Calculated properties

Crystal & System & Theory & Remark & Core-level O 1s binding-energy shift (relative to its element's mean in the defect-free film) [eV] \\
\hline
amorphous InGaZnO4 of low density (5.24 g/cm³) & O atom (neighbours Ga at 1.87 Å (which has 4 O), In at 2.06 Å (4 O), Zn at 2.14 Å (4 O); 2.46 Å from the defect) at an O vacancy (charge +2; the missing O was bonded to 2 Ga and 1 Zn; nearest metals Zn at 1.7 Å, Ga at 2.6 Å, Ga at 2.8 Å, Ga at 3.6 Å and Ga at 3.7 Å) & LAK ΔSCF on r²SCAN geometries & not checked against measurements; a learned potential made the glass; includes a lasting rearrangement of the glass; without the cell's charged background, about 0.2 eV higher per unit of positive charge & 0.95 \\